{"formula": "AuRe3Se4", "sg": "P-1", "xc": "r2SCAN+rVV10", "shear modulus [GPa]": 28, "Young's modulus E [GPa]": 71}
{"formula": "LiZn2ScS4", "sg": "P3m1", "xc": "r2SCAN+rVV10", "shear modulus [GPa]": 33, "Young's modulus E [GPa]": 86}
{"formula": "Ti2TcAl", "sg": "Fm-3m", "xc": "r²SCAN", "shear modulus [GPa]": 71.4, "Young's modulus E [GPa]": 188}
{"formula": "SiOS", "sg": "I212121", "xc": "r2SCAN+rVV10", "shear modulus [GPa]": 31, "Young's modulus E [GPa]": 72}